low-density amorphous InGaZnO4 (5.53 g/cm³), O atom (bonded to 1 In, 1 Ga and 1 Zn; 3.48 Å from the defect) at an O vacancy (charge +2; the missing O was bonded to 2 In and 1 Zn; nearest metals Zn at 2.8 Å, In at 2.9 Å, Zn at 3.2 Å, In at 3.3 Å and Ga at 3.6 Å) | r2SCAN (remark: such values missed their lab check; a learned potential made the glass) | ¹⁷O quadrupole coupling constant (C_Q): 5.04 MHz | η_Q: 0.53
bare Si(100) slab with p(2×2) dimer buckling, Mo atom (in C5MoO5; bonded to 5 C, and to Si of the surface) of reacted Mo(CO)6 (split into C5MoO5 (on Si) and CO (on Si)), adsorbed at a surface density of 0.85 × 10¹⁴ per cm² | HSE06 ΔSCF on r2SCAN+rVV10 geometries (remark: its lab check passed, but had no case like this; its calibration, in a metal, may not carry over; other products may be lower; less sure for a transition metal in a compound) | molybdenum 3d5/2 ionisation energy referred to the adsorbate-free surface's vacuum level after calibration against a single measured line: 233.46 eV
one Nb atom on a free-standing 1H-NbS2 monolayer with a top-bottom S vacancy pair at the closest possible separation | rev-vdW-DF2 (remark: the same calculation in r2SCAN+rVV10 missed its lab check) | energy at the top of the pass-through barrier, relative to the atom far from the sheet: -5.51 eV | ΔE_TS for passing through the sheet (ref. bulk Nb): 1.84 eV | transition-state energy for passing through the sheet, relative to an adatom on the pristine sheet: 1.92 eV
cubic Sc2O3, substitutional Zr impurity at the Sc site, most favourable atomic arrangement for each defect charge | DD-r2SCAN (remark: not checked against measurements) | lowest diagonal component of the elastic dipole tensor in its principal axes, for charge state -1 and a Fermi level at the valence band edge (positive if it swells the crystal): 5.1 eV | middle of the three eigenvalues of the elastic dipole P, charge state q = -1, Fermi level pinned at the VBM, P > 0 for expansion: 7.5 eV | maximum eigenvalue of the elastic dipole tensor P_ij for q = -1 and E_F = E_VBM (positive = expansive): 9.7 eV
amorphous SiO2 with a surface F density of 4.1 nm⁻², HfCl4 adsorbed, lateral cell area 1.45 nm², under 10 Pa of gas | transition-state theory on ωB97M-V//r2SCAN+rVV10 (remark: not checked against measurements; one patch of a glass that a learned potential made; the slab has a lower form) | log10 of the equilibrium site occupancy (fraction of sites) by the intact molecule at 250 °C, neglecting reactions: -7.0
a shorted capacitor of wurtzite Al0.67Sc0.33N (0001) between Al(111) electrodes, 8 cation planes thick, ordered alloy with zigzag chains of the rarer cation, fcc Al strained to fit the film, abrupt single-domain model, with 1/3 O added for each outermost cation at its top interface, polarized toward the top interface | r2SCAN+rVV10 (remark: not checked against measurements; an electrode reconstructed) | out-of-plane polarisation at the film centre normalised to the bulk value: 100 %
Y–Ce co-doped polar o-phase ZrO2 (Pca2_1) with Y on 12.5% and Ce on 6.25% of cation sites, compensated by vacancies on 3.12% of O sites, zero stress, one Zr26Y4Ce2O62 special quasirandom structure (SQS) | r2SCAN+rVV10 (remark: the polar phase is strongly distorted) | average clamped static dielectric constant: 29.1 | ε_11^S (static, a = long axis): 22.9 | static dielectric constant along b at fixed strain: 27.8 | static dielectric tensor component ε_33 at fixed strain, with 3 along the polar axis c: 36.8
elementary step SiH3N(CH3)2* → N(CH3)2* + SiH3* on Si-terminated IrSi(011) (b < a < c setting) | optB88-vdW//rev-vdW-DF2 (remark: the same calculation in rev-vdW-DF2 missed its lab check; it probably has a faster way to split; only an estimate, as no saddle converged) | energy of the activated complex relative to the reactant in the gas phase: -1.15 eV
Si dangling bond (backed by two Ge and one Si) with added NH2 near the interface of HfO2/SiO2 on Si0.75Ge0.25(001) strained to Si, 0.6-Å depth in Si0.75Ge0.25 relative to interface 4, where the lower (001) face of Si0.75Ge0.25 meets SiO2 | r2SCAN (remark: one site in one model; the site was built around H, so may be tight; a lower structure may be missing; the passivant also bonds to other atoms; not checked against measurements) | passivation reaction energy (negative if exothermic) exchanging atoms with N2 molecules and H2 molecules (Fermi level at mid-gap of Si0.75Ge0.25): -1.77 eV | passivation reaction energy (negative if exothermic) from NH3, releasing 1/2 H2 (Fermi level at mid-gap of Si0.75Ge0.25): -0.78 eV
oxygen vacancy near the a-Al2O3/a-InGaZn4O7 interface, 0.2 Å into the amorphous Al2O3 from interface 1, total charge 0, reaction: the O vacancy + H2 → 2 H on its cations | RPBE (remark: one path at one site in one model; not checked against measurements) | E_IS relative to neutral site + H2(g): 1.30 eV | TS energy referenced to the separated reactants, neutral site and gas-phase H2: 2.17 eV | E_FS − E(site⁰) − E(H2, gas): 1.05 eV
H2Se on an initially clean (111) surface of CoSi2, topmost layers Si-Co-Si, adsorbed as the whole molecule, 0.91 per square nanometre | rev-vdW-DF2 (remark: not checked against measurements; at best metastable, as a reacted form is lower in r2SCAN+rVV10) | adsorption energy (negative if bound): -0.74 eV
cubic ordered In0.75Al0.25As [P-43m], substitutional W impurity at the Al site, ordered phase of the alloy | DD-RSH-CAM (remark: a further charge may be stable) | highest stable defect charge state: 1 e | lowest stable charge state: 0.00 e